DFT results

Within r²SCAN, ZrIrSn in F-43m is found to have a magnetic moment per atom of 0.00 Bohr magnetons per atom.